| crystal | space group | system | functional | remark | mean atomic volume [Å³ per atom] |
|---|---|---|---|---|---|
| ordered Sn₀.₆Si₀.₃Ge₀.₁ | R3m | at 6 GPa | PET-OMAD-S (machine-learned potential) | - | 26.1 |
| 4H-tin disulfide | P6₃mc | - | r2SCAN+rVV10 | - | 23.1 |
| Ba₂Ca₂As₂O | I4/mmm | - | r2SCAN-L | - | 26.7 |
| Cd₄SnSb | P4/mmm | - | DFT (LDA) | - | 25.3 |
| Hf2TiCoV4Ge4 | Amm2 | at 15 GPa | DFT-HSE06 | - | 14.2 |
| ordered Mg₀.₅Cd₀.₅S₀.₇₅Te₀.₂₅ | Cmmm | - | DFT-HSE06 | - | 21.2 |
| TaWRu₄ | Cmmm | - | DFT-r2SCAN | - | 15.2 |
| PbSTe | P6₃mc | - | rev-vdW-DF2 | - | 28.8 |
| Pb2SiGe3 | P3m1 | - | DFT-r2SCAN | - | 28.1 |
| Ba₃In₂As₃P | C2 | at 1 GPa | DFT-r2SCAN | - | 31.3 |
| MgMnNi₄Au₂N₂ | I4/mmm | -1% biaxial strain in the (100) plane | r2SCAN+rVV10 | not the ground state | 11.5 |
| La₄Pt₂CuAg₅ | Fmm2 | - | PET-OMat-S (machine-learned potential) | - | 24.1 |
| Li4Br2IClF4 | Amm2 | - | DFT-r2SCAN | - | 18.1 |
| Sr₂Li₃Al₄Si | P4̄m2 | - | DFT-PBEsol | - | 21.2 |
| Sr₄As | Pm3̄m | - | HISS+SOC | - | 47.9 |
| Ba₂Al₃Si | P6̄m2 | - | DFT-HSE06 | - | 29.5 |